Compound & Case & Functional & Remark & Result \\
\hline
Ti at the (21$\bar{3}$1) twin boundary in hcp Ru & Ru-site substitution at the site of greatest compression, GB area per solute 0.93 nm² & r2SCAN & this method missed its lab check & segregation energy relative to a substitutional site in bulk Ru (negative = favorable segregation) 0.00 eV \\
Co at the coincidence boundary between Ru (0001) and trigonal α-quartz SiO$_{2}$ (0001) terminated by O & 0.82 nm² of interface per solute atom, surface cell ratio 13:4, relative rotation 13.9°, residual SiO$_{2}$ strain -0.9% / -0.9% & RPBE & not checked against measurements; an idealized interface, with no sites tried inside the SiO2 & segregation energy at the preferred site with respect to the substitutional position in bulk Ru (negative = exothermic) -0.45 eV \\
Al at the coincidence interface of Ru(0001) with β-Si$_{3}$N$_{4}$(0001) & 1.58 nm² of interface per solute atom, surface cell ratio 25:3, relative rotation 30°, residual Si$_{3}$N$_{4}$ strain 2.6% / 2.6% & r2SCAN & not checked against measurements; an idealized interface, with no sites tried inside the Si3N4 & segregation energy at the preferred site with respect to the substitutional position in bulk Ru (negative = exothermic) -0.93 eV \\
W at the coincidence interface of Ru(0001) with N-terminated TiN(111) & one solute atom per 1.01 nm², matched at 16:13 surface cells, rotated by 13.9°, TiN strained by 0.3% and 0.3% & RPBE & not checked against measurements; an idealized interface, with no sites tried inside the TiN & segregation energy at the preferred site with respect to the substitutional position in bulk Ru (negative = exothermic) -0.85 eV \\